| crystal | space group | theory | remark | result |
|---|---|---|---|---|
| Al2WN3 | P3m1, #156 | r²SCAN | the magnetic order is undecided | site magnetic moment (max.) 0.47 μ_B; saturation magnetization 0.00 T; abs((N_↑ − N_↓)/(N_↑ + N_↓)) at EF 0.00 %; lowest energy among non-FM spin configurations, referenced to FM -2 meV per magnetic atom |
| NbTe3 | Cmcm, #63 | r2SCAN+rVV10 | - | bulk modulus B0 43 GPa |
| ordered Ge0.5Si0.5P | R3m, #160 | r²SCAN | - | magnetization M 0.0 μB per atom |
| HfTaC2 | Fd-3m, #227 | Meep, on r2SCAN | - | contrast of the reticle's dense line/space pattern 96.7 %; two-pitch best-focus delta of the mask 5.1 nm |